{"compound": "TiTaCu", "space_group": "P4/nmm", "system": "(100) surface, 9.5 Å film", "method": "r²SCAN", "surface energy [J/m²]": 2.35}
{"compound": "GaRu3Ti2", "space_group": "P4/mmm", "method": "PBEsol", "volume [Å³ per atom]": 13.9}
{"compound": "(110) CuMo4Nb5 surface", "space_group": "P4/mmm", "system": "9.1 Å film", "method": "r²SCAN+SOC", "work function [eV]": 4.51}
{"compound": "Nb3Mo2CrC6", "space_group": "C2/m", "method": "PBEsol", "volume [Å³ per atom]": 10.6}
{"compound": "Rh5NiMnTa", "space_group": "Pmmm", "method": "PBEsol+SOC", "remark": "doubtful: it includes the strain energy of another functional's geometry", "energy of mixing from TaMnRh6 and TaMnNi6 in the P4/mmm structure [meV/atom]": 7.084}
{"compound": "VFeIrPt", "space_group": "Pmmm", "system": "Ru substituting for Fe, 1 in 8", "method": "r²SCAN", "remark": "doubtful", "substitution energy [eV]": 0.38}
{"compound": "Pd12Ti3Y", "space_group": "P4/mmm", "method": "r²SCAN", "lattice constant a [Å]": 3.945, "lattice constant c [Å]": 15.76}
{"compound": "VZn8", "space_group": "I4/mmm", "method": "AM05", "magnetic moment [μB per atom]": 0.13}